First-principles data

WNi3Rh (P2_1/m) was studied in DFT (r2SCAN), where its average volume per atom equals 12 A^3/atom.
Within r2SCAN+rVV10, La2SnSe (Cmcm) is found to have a bare conduction-electron plasma energy Ep of 2.64 eV, a minimum unscreened plasma energy over polarizations of 2.25 eV, a lowest plasmon energy of 11.74 eV, an αs (opaque sample) of 55 %, a T_vis of a 10 nm film of 45 % and a width of the hyperbolic frequency range of 0.00 eV.